free-standing HfO₂ slab (parent phase: polar orthorhombic Pca21, orientation: (100), cation layers: 6), polar axis c, 1×2 cell, bare, doped with 1 Ba for Hf and 1 O vacancy per 51 Å² cell, dopants in the outermost cation layer by r2SCAN on r2SCAN+rVV10 geometries (remark: the same calculation in r2SCAN+rVV10 missed its lab check; the doped film is only metastable) => barium segregation energy from the film interior, negative if favorable -3.021 eV per Ba
clean GaAs(110) surface after uptake of 11.8 Br atoms/nm², 1.35 nm² cell by HSE06//r2SCAN+rVV10 (remark: a rebuilt layer, which a real surface needn't reach; r2SCAN+rVV10 missed its lab check on level shifts) => change in vacuum level on surface modification, aligned to the potential in the slab interior 0.81 eV
bromellite (beryllium oxide), hydrogen-fluorine pair (Hᵢ–F_O), charge -2, Cs symmetry, local vibrational mode: the highest of 3 by DFT (r2SCAN) => proportion of the vibrational mode's kinetic energy localised on the hydrogen of the defect 0.97, tilt of the defect H atom's oscillation direction away from the c-axis 90 degrees
CH₃CHCH₂* → CH₂CHCH₂* + H* on Rh(100) by r2SCAN+rVV10//rev-vdW-DF2 (remark: not checked against measurements) => reaction energy with each species adsorbed separately -0.54 eV